## 4H-carborundum, Pt in an interstitial position (Pt_i), 4H polytype, charge -1, spin 1/2, about C1 symmetry, nucleus: C with 4 Si at 1.85 to 1.89 Å, 1.85 Å from the atom with the most spin
PBEsol on HSE06 geometries results
A_iso(¹³C): 19.9 MHz
dipolar part of the ¹³C hyperfine interaction, (A∥ − A_iso)/2: 3.60 MHz
spin density integrated over the atom's Voronoi cell: 0.043 electrons

## carbon (space group Fd-3m), substitutional Sb (Sb_C), charge 0, spin 1/2, about C3v symmetry, nucleus: C with 4 C at 1.53 to 1.55 Å, 4.39 Å from the atom with the most spin, mean of 3 alike
r2SCAN on HSE06 geometries results
remark: the cell is far too small for this state; in a test radical the isotropic part was over 25% off the all-electron value
A_iso(¹³C): 39.7 MHz
dipolar part of the ¹³C hyperfine interaction, (A∥ − A_iso)/2: 0.54 MHz